First-principles data

Compound, Space group, Case, Theory, Remark, Result
gas-phase EI fragmentation In(SiCl3)Cl2 + e⁻ → [In(SiCl3)Cl]⁺ + Cl + 2e⁻, -, -, PBE0-D3(BJ)//ωB97X-D3(BJ), not checked against measurements, thermochemical onset at 0 K 10.82 eV
wurtzite-structure GaN containing 16.7 at.% magnesium and 16.7 at.% titanium relative to total cations, -, "(0001) film at 0% biaxial strain, one quasi-random Ga32Mg8Ti8N48 cell", DFT-r2SCAN, not checked against measurements, cell parameter a 3.235 Å; unit-cell parameter c 5.188 Å
cubic Mo, Im-3m, "freestanding NW (wire axis ∥ [111], D = 0.86 nm), 10 atoms per repeat", DFT-r2SCAN, "magnetic here, unlike the bulk, perhaps spuriously; functionals differ widely on its moments; another spin state competes", "electronic density of states at the Fermi energy, N(EF) 0.980 states/(eV atom)"
"Ru (0001), bare", -, "reaction MoO2Cl2 → MoO2Cl2* (between the inhibitors) at a full inhibitor layer of butanethiol (bound by BuSH → C4H9S* + ½ H2; 5.7 per nm²), less one molecule per cell,, 1.57 nm² cell, gas at 10 Pa", transition-state theory on rev-vdW-DF2//r²SCAN+rVV10, "not checked against measurements; from a constrained structure, not a true saddle; the top may be a constrained point on the way into the layer; with estimated vibrations", "log10 kr (reverse reaction, kr in s⁻¹) at 400 °C -3.9; log10 of the reaction probability per surface collision at 400 °C -3.3"
amorphous InGaZnO4 (a-InGaZnO4), -, O atom (of those within 4 Å) whose 1s level changes most at an O vacancy (charge 0), r²SCAN ΔSCF, not checked against measurements; a learned potential made the glass; some sites may ionize in a larger cell; some sites include a lasting rearrangement of the glass, "O 1s BE shift vs. the defect-free film's O mean (average of 64 sites) -0.07 eV; O 1s chemical shift with respect to the average O 1s binding energy in the defect-free film, lowest of 64 sites -1.21 eV; highest O 1s core-level shift among 64 sites, relative to the mean O 1s binding energy of the defect-free film 1.06 eV; site-to-site variation (1σ) in the O 1s core-level shift across 64 sites 0.47 eV; O 1s core-level binding energy shift relative to the O average in the defect-free film, averaged over the 3 sites bonded to 2 Ga and 1 Zn 0.44 eV; O 1s core-level binding energy shift relative to the O average in the defect-free film, averaged over the 6 sites bonded to 1 Ga and 2 Zn -0.36 eV"
SiHCH2CHCH2* → CH2CHCH2* + SiH* reaction on silicon-terminated MnP-type RhSi(011) (axes b < a < c), -, -, r²SCAN+rVV10//rev-vdW-DF2, not checked against measurements, "surface reaction energy ΔE, each adsorbate in its own cell 0.33 eV"
the gas-phase reaction PMe2(SH) → PMe2 + SH, -, -, PBE0-D3(BJ), not checked against measurements, bond-breaking enthalpy at 298 K 290.5 kJ/mol; reaction entropy at 298 K and 1 bar 152 J/(mol K)
gas-phase dissociation SiCl(NH3)⁻ (in loosely held pieces) → Si(NH3)⁻ (as loosely held pieces) + Cl, -, -, ωB97M-V//ωB97X-D3(BJ), not checked against measurements, reaction energy for dissociation at 0 K 4.34 eV
non-crystalline Ga-Zn oxide of metal composition Ga:Zn = 2:1, -, "Ga atom (bonded to 4 O at 1.82 to 1.87 Å) (the higher in coupling of 2 such), defect-free, quenched sample 1", r²SCAN with semicore states, such values missed their lab check; a learned potential made the glass, ⁷¹Ga quadrupole coupling C_Q (eQV_zz/h) 18.8 MHz
an isolated pair of neutral Nb and Tc atoms, -, "lowest electronic state found, relative to the separate atoms", scalar-relativistic MP2, "not checked against measurements; less sure, as one determinant describes the pair poorly; far from CCSD(T), as second order isn't enough", interaction energy ΔE_int at 1.4 Å 12.30 eV; interaction energy ΔE_int at 1.5 Å 2.119 eV; interaction energy ΔE_int at 1.6 Å -4.279 eV; interaction energy ΔE_int at 1.8 Å -10.33 eV
"GaN(000-1)-(2×2)-Ga_ad, clean surface", -, "reaction Al(CH3)3(g) → Al(CH3)2* + CH3* (dissociative adsorption; Al(CH3)2 goes to the N rest atom and CH3 to the Ga adatom) at an adatom and the nearest rest atom (bare Ga and bare N), 1.05 nm² cell", rev-vdW-DF2//r²SCAN+rVV10, not checked against measurements, reactant adsorption energy (negative if bound) -2.37 eV; reaction energy relative to the separated reactants -3.47 eV
wurtzite ZnO with Mg on 16.7% of the cation sites, -, "(0001) film at -1% biaxial strain, one quasi-random Zn40Mg8O48 cell", r²SCAN+rVV10, -, mean Bader net atomic charge on zinc 1.28 e; mean Bader net atomic charge on magnesium 1.73 e; mean Bader net atomic charge on oxygen -1.36 e